When tetragonal W$_3$MoGe$_3$Si$_5$ (P4mm, tetragonal) is calculated with DFT-r2SCAN (remark: doubtful: it includes the strain energy of another functional's geometry), the ΔH$_f$ is -0.18 eV/atom.

When an ultrathin sheet of Sc$_2$SSe$_2$ is calculated with DFT-PBEsol, the ΔH$_f$ is -1.74 eV/atom.

We ran DFT-PBEsol on tetragonal Sr$_2$ZrNbO$_6$ (P4/mmm, tetragonal) (P4mm before relaxation) and found that its ΔH$_f$ is -3.11 eV/atom.

We ran DFT (LDA) on rhombohedral Li$_2$TaNbO$_6$ (R$\bar{3}$, rhombohedral) and found that its ΔH$_f$ is -3.00 eV/atom.

We ran RPBE on L21-TiNi$_2$Al and found that its ΔH$_f$ is -0.61 eV/atom.

When IrNiGeSi (Pm) is calculated with DFT (LDA) (remark: doubtful: it includes the strain energy of another functional's geometry), the ΔH$_f$ is -0.49 eV/atom.

When monoclinic Ti$_2$PtNiSi$_4$ (Pm, monoclinic) is calculated with DFT-PBEsol, the ΔH$_f$ is -0.53 eV/atom.

When cubic HfGe (Fm$\bar{3}$m, cubic) is calculated with DFT-r2SCAN, the ΔH$_f$ is -0.68 eV/atom.

We ran DFT (LDA) on trigonal GaBAsSb (P3m1, trigonal) and found that its ΔH$_f$ is 0.24 eV/atom.

When L12 Ag$_3$Au is calculated with optB88-vdW (remark: doubtful: it includes the strain energy of another functional's geometry), the ΔH$_f$ is -0.05 eV/atom.

We ran DFT (LDA) on Sn2GeSiO8 (Cmm2) (remark: doubtful: it includes the strain energy of another functional's geometry) and found that its ΔH$_f$ is -2.23 eV/atom.

When trigonal Sn$_2$PbSi (P3m1, trigonal) is calculated with DFT-PBEsol, the ΔH$_f$ is 0.22 eV/atom.

We ran optB86b-vdW on rhombohedral Fe$_3$SnGe (R3m, rhombohedral) (remark: doubtful: it includes the strain energy of another functional's geometry) and found that its ΔH$_f$ is -0.06 eV/atom.

When GeSb2S2Te2 (I-4m2) is calculated with DFT-r2SCAN, the ΔH$_f$ is 0.02 eV/atom.

We ran DFT-PBE on cubic La$_2$CuTiS$_6$ (Fm$\bar{3}$m, cubic) and found that its ΔH$_f$ is -1.28 eV/atom.

We ran DFT-PBE on tetragonal Cu$_2$CaSiTe$_4$ (I$\bar{4}$2m, tetragonal) (remark: doubtful: it includes the strain energy of another functional's geometry) and found that its ΔH$_f$ is -0.39 eV/atom.

We ran MACE-MPA-0 (machine-learned potential) on hexagonal LaY (P$\bar{6}$m2, hexagonal) and found that its ΔH$_f$ is 0.03 eV/atom.

We ran DFT-PBE on beta-Ge3N4 (P63/m) and found that its ΔH$_f$ is -0.03 eV/atom. When Ge3N4 (phase not stated) is measured, the formation enthalpy is -68.2 kJ/mol, or -0.101 eV/atom (298 K).

When MoReTe4 (P-6m2) is calculated with DFT-PBE (remark: doubtful: it includes the strain energy of another functional's geometry), the ΔH$_f$ is -0.04 eV/atom.

When rhombohedral BaMnO$_2$ (R$\bar{3}$m, rhombohedral) is calculated with DFT-PBE, the ΔH$_f$ is -1.66 eV/atom.

When monoclinic ordered ReTe$_{1.75}$S$_{0.25}$ (Cm, monoclinic) is calculated with rev-vdW-DF2 (remark: doubtful), the ΔH$_f$ is 0.03 eV/atom.

When monoclinic AgCoPdSn (Pm, monoclinic) is calculated with r2SCAN+rVV10 (remark: doubtful: it includes the strain energy of another functional's geometry), the ΔH$_f$ is -0.03 eV/atom.

We ran DFT-PBEsol on orthorhombic TiTaSiGe (Pmmm, orthorhombic) and found that its ΔH$_f$ is -0.41 eV/atom.

When tetragonal Sc$_2$AlGaP$_4$ (P4/mmm, tetragonal) is calculated with DFT-PBE, the ΔH$_f$ is -0.75 eV/atom.

When orthorhombic chromium(III) vanadate (Cmmm, orthorhombic) is calculated with DFT (LDA), the ΔH$_f$ is -2.51 eV/atom.

When rhombohedral Li$_7$NbO$_6$ (R3, rhombohedral) is calculated with RPBE (remark: doubtful: it includes the strain energy of another functional's geometry), the ΔH$_f$ is -1.99 eV/atom.

We ran DFT-PBEsol on monoclinic Mg$_2$HfSiO$_6$ (Cc, monoclinic) and found that its ΔH$_f$ is -3.03 eV/atom.

We ran DFT-PBE on trigonal PbSi$_2$CGe$_2$ (P3m1, trigonal) and found that its ΔH$_f$ is 0.40 eV/atom.

When monoclinic In$_2$GaAlP$_4$ (Cm, monoclinic) is calculated with PET-MAD-S 1.6 (machine-learned potential), the ΔH$_f$ is -0.48 eV/atom.

When cubic InB$_3$P$_4$ (P$\bar{4}$3m, cubic) is calculated with revTPSS, the ΔH$_f$ is 0.11 eV/atom.

When Hf2TiO6 (Immm) is calculated with SevenNet-0 (machine-learned potential), the ΔH$_f$ is -3.28 eV/atom.

We ran MACE-MPA-0 (machine-learned potential) on CoPdB (Ima2) and found that its ΔH$_f$ is -0.07 eV/atom.